DFT results

Formula & Space group & Case & Method & Remark & Result \\
\hline
Np2Pt2In & P4/mbm & - & LDA (VWN) & not the ground state & density of states within about 0.2 eV of the Fermi level 3.423 states/eV per atom; spin polarisation near the Fermi level 81.68 %; largest spin moment on one atom 3.325 μB \\
CoNi₃Sn₂ & P-3m1, trigonal & -3.6% (0001) biaxial strain & HISS & - & theoretical band gap 0.00 eV \\
Hf2SnO & Fdd2 & at 4 GPa & HSE06 & - & theoretical band gap 0.00 eV \\
cubic PbVO₃ & - & - & r²SCAN+rVV10 & - & density of states within about 0.2 eV of the Fermi level 0.306 states/eV per atom; spin polarisation near the Fermi level 99.67 %; largest spin moment on one atom 0.927 μB \\